Computed values

Fe2TiGa [Fm-3m], (210) surface
functional: DFT-r2SCAN
remark: perhaps lowered by a distortion
surface energy per unit area: 1.86 J/m²